Simulation summary

1. orthorhombic nickel monosilicide (NiSi) (Pnma), F bound to the Ni vacancy, F adjacent to 2 Si: r²SCAN ħω_min of the three F normal modes (frozen host) 27 meV, energy quantum of the second-highest of the three localised fluorine vibrations with the host held fixed 39 meV, highest of the three localised-mode energies of fluorine (frozen host) 42 meV